Simulation summary

Within LDA (VWN), hexagonal ZrO is found to have a theoretical band gap of 0.0 eV.
tetragonal Ti4Pt4In2BiSb in #82 (ε_[110] = +3%, uniaxial) was studied in GGA-PBEsol, where its volume equals 20 Å³ per atom.
Within vdW-DF2, tetragonal Hf2SiAsTe2 in #115 is found to have a volume of 26 Å³ per atom.
orthorhombic Nb4Pt in #69 (at the lattice parameters of Nb4Ni) was studied in vdW-DF2, where its density of states within about 0.2 eV of the Fermi level equals 1.125 states/eV per atom.
orthorhombic In4AuSb4As in #44 was studied in DFT-LDA (remark: doubtful: it includes the strain energy of another functional's geometry), where its formation energy equals 0.0 eV per atom.
Within vdW-DF3-opt1, Ca2PdSn3 in Cm (remark: doubtful: it includes the strain energy of another functional's geometry) is found to have a formation energy of -0.7 eV per atom.
Within HSE06 hybrid DFT, tetragonal ScNb2Si in #123 (at the lattice parameters of ScNb2Al) is found to have a theoretical band gap of 0.0 eV.
cubic Co2GaAl in #225 was studied in PET-OMAD-S (machine-learned potential), where its shear modulus (Hill average) equals 88.87 GPa, its Young's modulus (Hill average) equals 229.3 GPa, its elastic constant C11 equals 247.4 GPa, its elastic constant C12 equals 149.2 GPa, its elastic constant C44 equals 132.2 GPa and its Poisson's ratio (Hill average) equals 0.290.
SnGe3 in Imm2 was studied in GFN1-xTB (tight binding), where its volume equals 26 Å³ per atom.
tetragonal PTe in #139 was studied in HSE06 hybrid DFT, where its lowest optical phonon at the zone centre (negative if imaginary) equals -127.2 cm⁻¹.
Within HSE06 hybrid DFT, rhombohedral MgHgZn3Te5 in #160 is found to have a theoretical band gap of 1.3 eV.
orthorhombic Ru2PtCu2Al3 in #35 was studied in GGA-PBEsol, where its density equals 9.387 g/cm³, its mean distance to the nearest neighbour equals 2.533 Å, its lattice constant a equals 5.319 Å, its lattice constant b equals 7.462 Å, its lattice constant c equals 5.396 Å and its mean distance from the Ru site to its 12 nearest neighbours equals 2.677 Å.